Crystal & Space group & Case & Theory & Result \\
\hline
In3SeS3 & I-43m & - & DFT-r2SCAN & lightness (L*) 56; CIELAB red-green coordinate a* -3; CIE b* -10; CIELAB chroma C* 11 \\
gadolinium technetium silicide GdTcSi & P4/nmm & 155Gd Mössbauer resonance & DFT-r2SCAN & gadolinium isomer shift δ_IS (rel. to source in SmPd3 matrix) 0.32 mm/s; quadrupole coupling eQV_zz at the Gd site -3.01 mm/s; EFG tensor eigenvalue V_zz for Gd -6.84 ×10²¹ V/m²; EFG asymmetry parameter η at the Gd site 0.00 \\
NaYbSiO4 & Pnma & - & DFT-r2SCAN & mean atoms-in-molecules (AIM) basin volume for Na 8.1 Å^3; mean atoms-in-molecules (AIM) basin volume for Yb 12.8 Å^3; mean atoms-in-molecules (AIM) basin volume for Si 2.8 Å^3; mean atoms-in-molecules (AIM) basin volume for O 16.3 Å^3 \\
Na6CdBr6Cl2 & Fm-3m & - & r2SCAN+rVV10 & dE_g/dP -16.0 meV/GPa; computed dE_g/d ln V 0.35 eV; computed direct band gap deformation potential ∂E_g,dir/∂ln V 0.35 eV; bulk modulus B 22.1 GPa \\
CaLaInSn intermetallic & F-43m & - & DFT-r2SCAN & E_f -0.7 eV atom⁻¹ \\
cesium rubidium gold phosphide Cs3RbAu2P2 & Pm & - & r2SCAN + spin-orbit coupling & energy separation of the spin-split valence bands 0.00 meV; α (VB spin splitting) 0.07 eV Å; spin-splitting energy ΔE (CB) 0.00 meV; linear spin-splitting coefficient of the conduction band 0.13 eV Å \\
Mg7Sn intermetallic & I4/mmm & - & DFT-r2SCAN & width of the energy range where the principal components of Re ε differ in sign 0.00 eV; avg. Im ε_inter for λ from 800 to 2500 nm 58 \\
Au2Zn3 intermetallic & Cmcm & - & DFT-r2SCAN & mean atomic volume 15 Å3/atom \\
SrFeBP2O8(OH)2 & C2/c & - & r2SCAN+U & mean atomic volume 11 Å3/atom \\
lanthanum rhodium germanide La5Rh2Ge5 & C2/m & - & DFT-r2SCAN & La 5d orbital occupancy per atom 2.0; lanthanum 5d band centre (filled states only, Fermi level at zero) -2.18 eV; La 4f orbital occupancy per atom 0.2; lanthanum 4f band centre (filled states only, Fermi level at zero) -1.34 eV; Rh 4d orbital occupancy per atom 8.3; rhodium 4d band centre (filled states only, Fermi level at zero) -2.43 eV \\
Pd5Cu7 intermetallic & C2/m & - & DFT-r2SCAN & d_NN(Pd–Cu) 2.55 Å; distance between nearest copper atoms 2.59 Å \\
cesium lithium lead chloride CsLiPb2Cl6 & P1 & - & r2SCAN+rVV10 shifted to the HSE06 gap & direct absorption onset at α = 1 μm⁻¹ 3.94 eV; computed E_onset − E_g 0.20 eV; direct absorption onset at α = 10 μm⁻¹ 4.21 eV; α_direct at λ = 589 nm 0.00 per μm; limiting efficiency of a 0.5-micrometre-thick solar cell based on the direct absorption spectrum 0.0 % \\